amorphous SiO2 with 4.1 OH per nm², reaction O-H* + O-Sn(OMe)3* → (O)2Sn(OMe)2* + MeOH (later ligand exchange; following O-H* + Sn(OMe)4 → O-Sn(OMe)3* + MeOH; the grafted Sn is bonded to one O and one OH of the surface), 1.45 nm² cell by r2SCAN+rVV10 (remark: one patch of a glass that a learned potential made; charges from the smooth valence density) => transition-state Bader charge of the reacting tin atom 2.49 e